crystal	case	theory	remark	Bader charge on Xe [e]	Δr_max of the host atoms [Å]	glass strain energy [eV]
bond-switching model of amorphous SiO2 at normal density	one Xe atom, at rest in the lowest-energy site of one cell, centered 2.8 Å from the nearest atom of the pristine glass, shortest contact Xe–O 3.04 Å	r2SCAN+rVV10	the glass is a bond-switching model	0.05	0.27	0.12